Calculated properties

## tetragonal Ca2Zn4AlGe3 (calcium zinc aluminum germanide) (P-4m2), substitutional Cd impurity at the Zn site (CdZn) (site 3 of 3), substituted fraction x = 1/16
DFT (PBEsol) results
near-Fermi-level density of states (DOS, window half-width ≈ 0.4 eV): 0.203 states/eV per atom

## monoclinic TiHfPt2Se8 (titanium hafnium platinum selenide) (P2/m)
DFT-LDA results
near-Fermi-level density of states (DOS, window half-width ≈ 0.4 eV): 0.336 states/eV per atom

## orthorhombic Cr-W-Pt compound Cr2WPt (Ama2)
optB86b-vdW results
near-Fermi-level density of states (DOS, window half-width ≈ 0.4 eV): 1.172 states/eV per atom
spin polarization around the Fermi energy: -3.75 %
largest on-site spin moment: 0.829 μB

## In7Te (Fm-3m), neutral In interstitial, 32-atom cell
r2SCAN meta-GGA results
near-Fermi-level density of states (DOS, window half-width ≈ 0.4 eV): 0.416 states/eV per atom

## orthorhombic Ca3InNSb2 (Immm), substitutional Te impurity at the Sb site (TeSb), substituted fraction x = 1/10
HSE06 hybrid DFT results
near-Fermi-level density of states (DOS, window half-width ≈ 0.4 eV): 0.089 states/eV per atom

## tetragonal Y-V-Pd compound Y3VPd12 (P4/mmm), neutral missing Pd atom (Va_Pd) (site 1 of 5), cell size N_atoms = 32
DFT (PBEsol) results
near-Fermi-level density of states (DOS, window half-width ≈ 0.4 eV): 0.514 states/eV per atom

## L12 NbRh3, substitutional Si impurity at the Rh site (SiRh), 4.17% Si doping
WC results
near-Fermi-level density of states (DOS, window half-width ≈ 0.4 eV): 0.570 states/eV per atom

## trigonal Hf3Ti2VN6 (hafnium titanium vanadium nitride) (P3m1), substitutional Mo impurity at the vanadium site (Mo_V), substituted fraction x = 1/4
BEEF-vdW results
near-Fermi-level density of states (DOS, window half-width ≈ 0.4 eV): 0.407 states/eV per atom

## triclinic In4Ga3Te6Se (P-1)
DFT (PBEsol) results
near-Fermi-level density of states (DOS, window half-width ≈ 0.4 eV): 0.437 states/eV per atom

## AlB2-type YB2 (P6/mmm), substitutional Ba impurity at the Y site (BaY), substituted fraction x = 1/8
r2SCAN meta-GGA results
near-Fermi-level density of states (DOS, window half-width ≈ 0.4 eV): 0.369 states/eV per atom

## tetragonal Ca-Zn-Ga compound CaZn3Ga (I4mm), substitutional In impurity at the Ga site (InGa), substituted fraction x = 1/5
MS0 results
near-Fermi-level density of states (DOS, window half-width ≈ 0.4 eV): 0.383 states/eV per atom

## trigonal Ca3PdGa3Ge2 (calcium palladium gallium germanide) (P31m), substitutional Sn impurity at the Ge site (SnGe), substituted fraction x = 1/6
HSE06 hybrid DFT results
near-Fermi-level density of states (DOS, window half-width ≈ 0.4 eV): 0.284 states/eV per atom

## orthorhombic La5Ge2Te (Fmmm), neutral Ge antisite on the Te site (GeTe), cell size N_atoms = 32
DFT-LDA results
near-Fermi-level density of states (DOS, window half-width ≈ 0.4 eV): 1.086 states/eV per atom

## tetragonal Sr-Ca-Au compound SrCa3Au4 (P4/mmm)
r2SCAN+SOC results
near-Fermi-level density of states (DOS, window half-width ≈ 0.4 eV): 0.564 states/eV per atom

## orthorhombic Mg-Au-Al compound Mg8AuAl2 (Immm)
OFR2 results
near-Fermi-level density of states (DOS, window half-width ≈ 0.4 eV): 0.338 states/eV per atom

## Ti2C (R-3m)
DFT-LDA results
near-Fermi-level density of states (DOS, window half-width ≈ 0.4 eV): 0.662 states/eV per atom

## tetragonal La-Rh-Bi compound La2RhBi4 (P-4m2)
HISS results
near-Fermi-level density of states (DOS, window half-width ≈ 0.4 eV): 0.500 states/eV per atom

## trigonal Ti3TaGa2C2 (titanium tantalum gallium carbide) (P3m1), substitutional Si impurity at the C site (SiC) (next to 6 Ti), substituted fraction x = 1/8
vdW-DF3-opt2 results
near-Fermi-level density of states (DOS, window half-width ≈ 0.4 eV): 0.401 states/eV per atom

## TaWS3Se, substitutional Cl impurity at the S site (ClS) (site 1 of 3) in a sheet, substituted fraction x = 1/18
DFT-LDA results
near-Fermi-level density of states (DOS, window half-width ≈ 0.4 eV): 0.377 states/eV per atom

## monoclinic U-Fe-Al compound UFe8Al4 (C2/m), neutral missing Fe atom (VFe) (site 1 of 2), cell size N_atoms = 26
r2SCAN meta-GGA results
remark: doubtful
near-Fermi-level density of states (DOS, window half-width ≈ 0.4 eV): 0.739 states/eV per atom
spin polarization around the Fermi energy: -36.10 %
total spin moment per cell: 26.77 μB
largest on-site spin moment: 2.550 μB

## tetragonal La-Fe-Sn compound LaFeSn3 (I4mm)
HSE06 hybrid DFT results
near-Fermi-level density of states (DOS, window half-width ≈ 0.4 eV): 0.378 states/eV per atom

## MnRu5Al4 (P4/mmm), neutral Mn-on-Al antisite (site 2 of 2), 40-atom cell
DFT (PBEsol) results
near-Fermi-level density of states (DOS, window half-width ≈ 0.4 eV): 0.696 states/eV per atom
spin polarization around the Fermi energy: 22.42 %
largest on-site spin moment: 2.543 μB

## cubic W-Mn-Fe compound WMnFe4 (F-43m), substitutional Mo impurity at the W site (MoW), substituted fraction x = 1/4
N12 results
near-Fermi-level density of states (DOS, window half-width ≈ 0.4 eV): 1.288 states/eV per atom
spin polarization around the Fermi energy: -12.53 %
total spin moment per cell: 33.17 μB
largest on-site spin moment: 2.842 μB

## monoclinic Ba3In4Ge2 (barium indium germanide) (C2/m)
r2SCAN meta-GGA results
near-Fermi-level density of states (DOS, window half-width ≈ 0.4 eV): 0.272 states/eV per atom